DFT results

Task: estimate the rev-vdW-DF2 result for a two-dimensional structure of NbO2.
Answer: density of states within about 0.2 eV of the Fermi energy 0.734 states/eV per atom

Task: estimate the GGA-PBE result for MnZnTi2O6 [R3] (+1.5% shear strain between [1-100] and [11-20]).
Answer: mean nearest-neighbor separation 1.927 angstrom, shortest Ti nearest-neighbour distance 1.886 angstrom and distance from titanium to the furthest atom in its first coordination sphere 2.123 angstrom

Q: What does PET-OMat-S (machine-learned potential) give for Cu3W4 [Fmm2, #42]?
A: The bulk modulus B_0 is 211 GPa.

Task: estimate the optB88-vdW result for S4SeZn5 [I-4m2, #119] (+2.4% equibiaxial strain in (001)).
Answer: volume per atom 21.4 Å3/atom

Task: estimate the GGA-PBE result for BeGa2O4 [P2_1/m, #11].
Answer: lowest ω_opt(Γ) (< 0 if imaginary) 76.02 1/cm

Task: estimate the GGA-PBE result for La2MoFePb2 [P-4m2].
Answer: density of states within about 0.2 eV of the Fermi energy 1.361 states/eV per atom, spin polarization around the Fermi energy -23.37 % and largest on-site spin moment 2.334 Bohr magnetons

Task: estimate the WC+SOC result for hcp Tc (-1.2% uniaxial deformation along [1-100]).
Answer: density of states within about 0.2 eV of the Fermi energy 0.955 states/eV per atom and avg. Fermi velocity v_F 5.167 10⁵ m/s

Task: estimate the r2SCAN meta-GGA result for NTiW [Cm, #8].
Answer: ΔE_f -0.95 eV atom⁻¹

Q: What does MACE-MPA-0 (machine-learned potential) give for AsCo2PSe6 [Cm, #8] (remark: doubtful: it includes the strain energy of another functional's geometry)?
A: The ΔE_f is -0.17 eV atom⁻¹.

Task: estimate the GGA-PBE result for PdSb2 [C2/c, #15] (remark: doubtful: the gap is so narrow that the bands may be crossed or inverted).
Answer: calculated minimum direct band gap 0.207 eV

Q: What does HSEsol give for Ti3SiO8 [C2/m]?
A: The calculated minimum direct band gap is 2.933 eV.

Task: estimate the GGA-PBEsol result for B2 RuGa [Pm-3m].
Answer: bulk modulus B_0 228 GPa

Q: What does GGA-PBE give for HfZr2Zn [Fm-3m]?
A: The calculated density is 8.666 g/cm^3, the mean nearest-neighbor separation is 2.982 angstrom, the length of lattice vector a is 6.888 angstrom and the ⟨d_NN⟩ (Zn site, 8-fold coordination) is 2.982 angstrom.

Q: What does PET-OMat-S+D3(BJ) (machine-learned potential) give for Ag3BiSe3 [R3c, #161]?
A: The elastic constant C44 is 17.09 GPa.

Q: What does GGA-PBE give for MoN4Ti2V [Cm, #8] (+2.4% equibiaxial strain in (010))?
A: The length of lattice vector a is 10.22 angstrom, the b is 2.919 angstrom, the cell length c is 5.409 angstrom, the calculated density is 6.267 g/cm^3, the mean nearest-neighbor separation is 2.048 angstrom and the shortest V nearest-neighbour distance is 2.017 angstrom.

Q: What does SCAN give for 2H-WSSe [P63mc] (remark: doubtful: it includes the strain energy of another functional's geometry)?
A: The ΔE relative to the P-6m2 configuration is -5.485 meV per atom.